RPBE ΔSCF on r2SCAN+rVV10 geometries predicts that a C atom (in CO; bonded to O, and to 4 W of the surface) of the adsorbed product of the step Co(C5H5)(CO)* → Co(C5H5)* + CO* (earlier: CoCp(CO)2 dissociates at its bond to CO) on pristine W(110) (coverage = 0.88/nm2) (remark: its lab check passed, but had no case like this; the product may have lower forms) has a C 1s binding energy (referenced to the Fermi level, calibrated to one measured line) of 284.72 eV. HSE06 ΔSCF on r2SCAN+rVV10 geometries gives a C atom (in C5H2F5O2; bonded to H and 2 C, and to N of the surface) of reacted hexafluoroacetylacetone (enol) (split into C5H2F5O2 (on Al and N) and F (on Al)) on AlN(101̄0) (clean surface) (coverage = 1.08/nm2) (remark: its lab check passed, but had no case like this; other products may be lower) a C 1s core-level binding energy (CLBE, from the surface's pre-adsorption vacuum level, aligned to one measured peak) of 291.70 eV. HSE06 ΔSCF on r2SCAN+rVV10 geometries gives a C atom (bonded to H and 2 C) of intact adsorbed acetylacetone (enol) on amorphous HfO2 with 6.7 F per nm² (coverage 0.84 per nm²) (remark: its lab check passed, but had no case like this; one small patch, and a learned potential made the glass; the surface is metastable, as it has a lower form) a C 1s core-level binding energy (CLBE, from the surface's pre-adsorption vacuum level, aligned to one measured peak) of 291.05 eV. r2SCAN ΔSCF on r2SCAN+rVV10 geometries predicts that a C atom (bonded to 2 H, N and C; C-N 1.46 Å, C-C 1.53 Å; one of 3 alike) of intact adsorbed Hf(NEtMe)4 on (0001) face of ruthenium with 25% of its hcp hollows filled by oxygen in a 2×2 superstructure (coverage = 0.57/nm2) (remark: its lab check passed, but had no case like this; the hole is probably overscreened in this small cell; a charge-transfer final state, so the main line may lie higher) has a C 1s binding energy (referenced to the Fermi level, calibrated to one measured line) of 286.10 eV. HSE06 ΔSCF on r2SCAN+rVV10 geometries gives a C atom (bonded to 2 H, N and C; C-N 1.50 Å, C-C 1.52 Å) of intact adsorbed Hf(NEtMe)4 on pristine β-Si₃N₄(0001) (coverage = 0.67/nm2) (remark: its lab check passed, but had no case like this; the surface is metastable, as it has a lower form; partly dissociated, with a bond stretched by over 18%) a C 1s core-level binding energy (CLBE, from the surface's pre-adsorption vacuum level, aligned to one measured peak) of 290.66 eV. r2SCAN ΔSCF on r2SCAN+rVV10 geometries predicts that a C atom (in a molecule with no bond to the surface; bonded to 2 H, N and C; one of 3 alike) of intact adsorbed NEt3 on Si(100)-(2×1):H,OH with one of each on every dimer and all OH along the same edge of the row (coverage = 0.85/nm2) (remark: the surface is metastable, as it has a lower form) has a C 1s core-level binding energy (CLBE, from the surface's pre-adsorption vacuum level, aligned to one measured peak) of 290.49 eV. r2SCAN ΔSCF on r2SCAN+rVV10 geometries gives a C atom (bonded to H and 2 C, and to Ge of the surface; one of 2 alike) of intact adsorbed benzene on bare Ge(100), with buckled dimers (p(2×2)) (coverage 0.78 per nm²) a C 1s core-level binding energy (CLBE, from the surface's pre-adsorption vacuum level, aligned to one measured peak) of 289.02 eV. HSE06 ΔSCF on r2SCAN+rVV10 geometries predicts that a C atom (in a molecule with no bond to the surface; bonded to 3 H and N; one of 4 alike) of intact adsorbed SiMe2(NMe2)2 on hydroxyl-covered (0001) face of alpha-Al₂O₃ bearing 15.3 bridged OH groups per square nanometre (coverage = 0.73/nm2) (remark: its lab check passed, but had no case like this) has a C 1s core-level binding energy (CLBE, from the surface's pre-adsorption vacuum level, aligned to one measured peak) of 290.27 eV.